HSE06@PBE run on tetragonal Al2BaHfO6 (P4/mmm), at 5 gigapascals finished: calculated band gap = 3.85 eV
GW (G0W0 from PBE) run on 3C-CSi, ε_[110] = +2%, uniaxial finished: calculated band gap = 2.02 eV; vs expt.: unstrained CSi (3C, F-43m): band gap 2.2 eV (298 K)